Simulation summary

crystal; symmetry; system; method; remark; result
Mg2La3In4; C2/m; (110) surface, 9.0 Å film; PET-MAD-S 1.6 (machine-learned potential); -; surface energy 0.9 J/m²
orthorhombic MgRb2HF3; #71; -; r2SCAN+rVV10; -; hole mass (harmonic mean over directions) 2.236 m_e
tetragonal IrLi4O5; #87; (110)-oriented surface, 9.4 Å film; DFT-HSE06; -; calculated band gap 0.0 eV
tetragonal AuTa; #123; (101)-oriented surface, 11.8 Å film; MACE-MPA-0 (machine-learned potential); -; surface energy 1.7 J/m²
tetragonal ordered Mo0.5W0.5Fe3Si2; #139; -; DFT-r2SCAN; -; energy of formation -0.1 eV per atom
rhombohedral Cu2Co3; #166; (10-11)-oriented surface, 6.4 Å film; MEAM (force field); -; surface energy 1.8 J/m²
monoclinic AlGa5InSb7; #8; neutral v_Ga defect (site 5 of 5), 28-atom cell, from the pure elements; MS0; doubtful: it includes the strain energy of another functional's geometry; defect formation energy 2.5 eV
triclinic VNICl3; #2; free-standing 2D crystal, 1 layer; rev-vdW-DF2; -; hole mass (harmonic mean over directions) 1.590 m_e
monoclinic In4BaSb2; #12; (010)-oriented surface, 12.7 Å film; HISS; -; calculated band gap 0.0 eV
rhombohedral CuCo3Ru; #160; (11-20)-oriented surface, 7.6 Å film; DFT-PBEsol; -; net moment 1.0 μB per atom
rhombohedral Sn2HgSr4; #166; Sb_Sn defect, 1 in 8; MS1; doubtful; net spin moment of the cell 1 μB
orthorhombic ordered Si0.5Ge0.25Sn0.25; #40; neutral v_Si defect (next to 1 Ge and 3 Si), 32-atom cell; DFT-HSE06; -; calculated gap between filled and empty levels 0.000 eV
GdCu2Ge2; I4/mmm; -; r2SCAN+SOC; -; "density of states within about 0.2 eV of the Fermi level 0.229 states/eV per atom; largest spin moment on one atom 6.800 μB; largest orbital moment on one atom, in size 0.002 μB"
trigonal NbZrHf2S8; #156; -; rVV10; -; density of states within about 0.4 eV of the Fermi level 0.239 states/eV per atom
TaV2Si6; C222; Nb substituting for Ta, 1 in 4; DFT-PBEsol; -; substitution energy -0.2 eV
tetragonal Co2MgB2; #139; -; DFT-HSE06; -; density of states within about 0.4 eV of the Fermi level 0.145 states/eV per atom
tetragonal In4SbTe3; #139; (100)-oriented surface, 6.1 Å film; DFT-r2SCAN; -; "mean distance to the nearest neighbour 2.988 Å; distance between the film's outermost nuclei 3.826 Å; shortest distance between two atoms 2.912 Å"
HfZr5P6; C2/m; -; DFT-PBEsol; -; density of states within about 0.4 eV of the Fermi level 0.497 states/eV per atom
tetragonal ordered Cd0.2Hg0.8S0.4Se0.6; #119; (100)-oriented surface, 8.5 Å film; DFT-PBEsol; -; ionization potential 5.4 eV
La3Pt4Ga4; C2/m; Zn substituting for Pt (6-fold site), 1 in 12; DFT-HSE06; -; density of states within about 0.4 eV of the Fermi level 0.406 states/eV per atom
hexagonal ordered LaAs0.5Sb0.5; #194; (11-20)-oriented surface, 6.6 Å film; DFT-HSE06; doubtful: it includes the strain energy of another functional's geometry; surface energy 1.0 J/m²
tetragonal MnNb5; #123; (110)-oriented surface, 9.0 Å film; DFT-r2SCAN; -; work function 4.4 eV
monoclinic Pt3S2Se2Te2; #8; (010)-oriented surface, 7.7 Å film; DFT (LDA); doubtful: it includes the strain energy of another functional's geometry; surface energy 1.2 J/m²
orthorhombic Ca2AsH; #63; neutral v_As defect, 32-atom cell, from the pure elements; DFT-r2SCAN; -; defect formation energy 4.4 eV